{"formula": "La2Pt", "sg": "Pnma", "xc": "r2SCAN", "theoretical density [g/cm3]": 9.04, "energy above the convex hull of competing phases [meV per atom]": 16, "energy of cohesion [eV atom⁻¹]": 5.41, "total DOS at the Fermi energy [per eV per atom]": 1.01}
{"formula": "monoclinic SrBiO3", "xc": "r2SCAN", "theoretical density [g/cm3]": 7.38, "energy above the convex hull of competing phases [meV per atom]": -4, "energy of cohesion [eV atom⁻¹]": 4.49}
{"formula": "HfNbN2", "sg": "P-3m1", "xc": "PBEsol", "theoretical density [g/cm3]": 11.15, "energy above the convex hull of competing phases [meV per atom]": 177, "total DOS at the Fermi energy [per eV per atom]": 0.35}
{"formula": "IrOsSbTeSeS", "sg": "Pc", "xc": "r2SCAN", "theoretical density [g/cm3]": 10.62, "energy above the convex hull of competing phases [meV per atom]": 92, "energy of cohesion [eV atom⁻¹]": 4.60}
{"formula": "Ta2NiPt3", "sg": "Pmmm", "xc": "r2SCAN", "theoretical density [g/cm3]": 18.39, "energy above the convex hull of competing phases [meV per atom]": 32, "energy of cohesion [eV atom⁻¹]": 6.94, "total DOS at the Fermi energy [per eV per atom]": 0.53}
{"formula": "CaGeN2", "sg": "I-42d", "xc": "r2SCAN", "theoretical density [g/cm3]": 4.45, "energy of cohesion [eV atom⁻¹]": 4.68}
{"formula": "ZnAlPS", "sg": "Cc", "xc": "r2SCAN", "theoretical density [g/cm3]": 3.23, "energy of cohesion [eV atom⁻¹]": 3.70}
{"formula": "Sc4TlPbB6", "sg": "P3m1", "xc": "r2SCAN", "theoretical density [g/cm3]": 6.62, "energy of cohesion [eV atom⁻¹]": 5.53, "total DOS at the Fermi energy [per eV per atom]": 0.404}